Crystal & Space group & Theory & Mean atoms-in-molecules (AIM) charge on Ti [e] & Mean atoms-in-molecules (AIM) charge on Pt [e] & Mean atoms-in-molecules (AIM) charge on Si [e] \\
\hline
TiPtSi & F4̄3m, cubic & DFT-r2SCAN & 1.60 & -1.92 & 0.33 \\